At the rev-vdW-DF2 level, adsorbed IrF6 on Ir(111) with preadsorbed F at 9.7 atoms/nm² (1.03 nm² surface supercell) shows a shortest bond from adsorbate F to surface Ir of 2.09 Å and a longest Ir-F bond length within the adsorbate of 2.00 Å.